DFT results

Crystal; Space group; Theory; K0 [GPa]; observed
MnSiO3 clinopyroxene; -; r²SCAN+U; 83; bulk modulus = 102 GPa (clinopyroxene P21/c)
ZrAsSe; P4/nmm, #129; r²SCAN+rVV10; 112; -
ScAl2Ge; I4/mmm, #139; r²SCAN; 93; -
Heusler Ni2NbAl; -; r²SCAN; 199; -